Simulation summary

Task: estimate the HSE06+D3 result for BiCs4Br3 [C2/m].
Answer: computed band gap 0.82 eV

Task: estimate the r²SCAN+rVV10 result for AcYSeS2 [Cmc21].
Answer: energy of formation -2.46 eV per atom

Task: estimate the PBE result for ZrCuKSe3 [Cmcm].
Answer: volume 25.0 Å³ per atom

Task: estimate the r²SCAN+rVV10 result for PbSr2 [Pnma].
Answer: density 5.52 g/cm³, energy above competing phases -81 meV/atom and cohesive energy 3.05 eV/atom